Compound & Symmetry & Method & Remark & Result \\
\hline
HfGe & Fm-3m & DFT-r2SCAN & metallic, and in good metals electrons carry most of the heat & electronic thermal conductivity by Wiedemann Franz at 300 K 30 W/(m K); bulk over shear modulus 2.09; longitudinal sound speed 4.37 km/s; transverse sound speed 2.36 km/s; mean sound speed 2.63 km/s; Debye temperature 290 K; minimum lattice thermal conductivity 0.69 W/(m K) \\
Co2Pt3Cu & P4/mmm & DFT-r2SCAN & metallic, and in good metals electrons carry most of the heat & electronic thermal conductivity by Wiedemann Franz at 300 K (PBEsol) 150 W/(m K); bulk over shear modulus 2.40; longitudinal sound speed 4.71 km/s; transverse sound speed 2.44 km/s; mean sound speed 2.73 km/s; Debye temperature 342 K; minimum lattice thermal conductivity 0.95 W/(m K) \\
Ru2Si & Pnma & DFT-r2SCAN & metallic, and in good metals electrons carry most of the heat & electronic thermal conductivity by Wiedemann Franz at 300 K 19 W/(m K); bulk over shear modulus 2.56; longitudinal sound speed 6.60 km/s; transverse sound speed 3.34 km/s; mean sound speed 3.75 km/s; Debye temperature 475 K; minimum lattice thermal conductivity 1.3 W/(m K) \\
Zr4CuO2 & Cmcm & DFT-r2SCAN & metallic, and in good metals electrons carry most of the heat & electronic thermal conductivity by Wiedemann Franz at 300 K 13 W/(m K); bulk over shear modulus 2.11; longitudinal sound speed 6.25 km/s; transverse sound speed 3.36 km/s; mean sound speed 3.76 km/s; Debye temperature 452 K; minimum lattice thermal conductivity 1.2 W/(m K) \\
YGa3Al2 & P-3m1 & DFT-r2SCAN & metallic, and in good metals electrons carry most of the heat & electronic thermal conductivity by Wiedemann Franz at 300 K 51 W/(m K); bulk over shear modulus 1.50; longitudinal sound speed 5.28 km/s; transverse sound speed 3.14 km/s; mean sound speed 3.47 km/s; Debye temperature 391 K; minimum lattice thermal conductivity 0.92 W/(m K) \\
Sc2MgIn & Cmcm & DFT-r2SCAN & metallic, and in good metals electrons carry most of the heat & electronic thermal conductivity by Wiedemann Franz at 300 K 30 W/(m K); bulk over shear modulus 1.84; longitudinal sound speed 5.08 km/s; transverse sound speed 2.85 km/s; mean sound speed 3.18 km/s; Debye temperature 335 K; minimum lattice thermal conductivity 0.75 W/(m K) \\
L12 MnZn3 & Pm-3m & DFT-r2SCAN & metallic, and in good metals electrons carry most of the heat & electronic thermal conductivity by Wiedemann Franz at 300 K (PBEsol) 46 W/(m K); bulk over shear modulus 1.60; longitudinal sound speed 4.82 km/s; transverse sound speed 2.82 km/s; mean sound speed 3.12 km/s; Debye temperature 387 K; minimum lattice thermal conductivity 1.0 W/(m K) \\
Pt5Au & P4/mmm & DFT-r2SCAN & metallic, and in good metals electrons carry most of the heat & electronic thermal conductivity by Wiedemann Franz at 300 K 50 W/(m K); bulk over shear modulus 5.31; longitudinal sound speed 3.82 km/s; transverse sound speed 1.48 km/s; mean sound speed 1.68 km/s; Debye temperature 200 K; minimum lattice thermal conductivity 0.60 W/(m K) \\